Computed values

Compound; Space group; Theory; Result
Ga₄Ru₅Mn; P4/mmm; r2SCAN meta-GGA; "3d-projected local density of states at the Fermi level per eV per manganese atom 0.29; 4d-projected local density of states at the Fermi level per eV per ruthenium atom 1.07; 4s-projected local density of states at the Fermi level per eV per gallium atom 0.007; 4p-projected local density of states at the Fermi level per eV per gallium atom 0.12"
FeHf₂B₂; Cmmm; r2SCAN meta-GGA; "5d-projected local density of states at the Fermi level per eV per hafnium atom 0.44; 3d-projected local density of states at the Fermi level per eV per iron atom 0.82; 2p-projected local density of states at the Fermi level per eV per boron atom 0.12"
Ga₄Mg₄Sr₃; Immm; r2SCAN meta-GGA; "4d-projected local density of states at the Fermi level per eV per strontium atom 0.68; 4s-projected local density of states at the Fermi level per eV per gallium atom 0.017; 4p-projected local density of states at the Fermi level per eV per gallium atom 1.02"
NbSb; P2₁3; r2SCAN meta-GGA; "4d-projected local density of states at the Fermi level per eV per niobium atom 1.32; 5s-projected local density of states at the Fermi level per eV per antimony atom 0.026; 5p-projected local density of states at the Fermi level per eV per antimony atom 0.12"
Ag₄Ca₃Si₂; C2/m; r2SCAN meta-GGA; "3d-projected local density of states at the Fermi level per eV per calcium atom 0.38; 4d-projected local density of states at the Fermi level per eV per silver atom 0.089; 3p-projected local density of states at the Fermi level per eV per silicon atom 1.15"
Sr3Pd2Bi4; C2/m; r2SCAN+rVV10; "4d-projected local density of states at the Fermi level per eV per strontium atom 0.12; 4d-projected local density of states at the Fermi level per eV per palladium atom 0.13; 6s-projected local density of states at the Fermi level per eV per bismuth atom 0.013; 6p-projected local density of states at the Fermi level per eV per bismuth atom 0.27"
Y8Pd2Pt; C2/m; r2SCAN meta-GGA; "4d-projected local density of states at the Fermi level per eV per yttrium atom 0.92; 4d-projected local density of states at the Fermi level per eV per palladium atom 0.16; 5d-projected local density of states at the Fermi level per eV per platinum atom 0.22"
Ga₅RhTi₆; Immm; r2SCAN meta-GGA; "3d-projected local density of states at the Fermi level per eV per titanium atom 0.94; 4d-projected local density of states at the Fermi level per eV per rhodium atom 0.61; 4s-projected local density of states at the Fermi level per eV per gallium atom 0.024; 4p-projected local density of states at the Fermi level per eV per gallium atom 0.16"
SnSb11; P3m1; r2SCAN+rVV10; "5s-projected local density of states at the Fermi level per eV per tin atom 0.071; 5p-projected local density of states at the Fermi level per eV per tin atom 0.25; 5s-projected local density of states at the Fermi level per eV per antimony atom 0.036; 5p-projected local density of states at the Fermi level per eV per antimony atom 0.20"
Bi₂Pd₂Sr; C2/m; r2SCAN+rVV10; "4d-projected local density of states at the Fermi level per eV per strontium atom 0.32; 4d-projected local density of states at the Fermi level per eV per palladium atom 0.29; 6s-projected local density of states at the Fermi level per eV per bismuth atom 0.037; 6p-projected local density of states at the Fermi level per eV per bismuth atom 0.43"
Ni₄Sc₃P₄; Immm; r2SCAN meta-GGA; "3d-projected local density of states at the Fermi level per eV per scandium atom 0.30; 3d-projected local density of states at the Fermi level per eV per nickel atom 0.37; 3p-projected local density of states at the Fermi level per eV per phosphorus atom 0.16"
V₂Ti₂C₃; C2/m; r2SCAN meta-GGA; "3d-projected local density of states at the Fermi level per eV per titanium atom 0.42; 3d-projected local density of states at the Fermi level per eV per vanadium atom 0.70; 2p-projected local density of states at the Fermi level per eV per carbon atom 0.060"